First-principles data

Calculations on the reaction SiH3Cl* → SiH3* + Cl* on Mo/Si-terminated tetragonal MoSi2(110) with r²SCAN+rVV10//rev-vdW-DF2 (remark: not checked against measurements) yield a ΔEr (each adsorbed species calculated separately) of -0.10 eV. Calculations on CH2N(ads) → CH2(ads) + N(ads) on Si-terminated TaSi2(10-12) with r²SCAN+rVV10//rev-vdW-DF2 (remark: not checked against measurements; the surface itself rearranges) yield a ΔEr (each adsorbed species calculated separately) of -0.58 eV.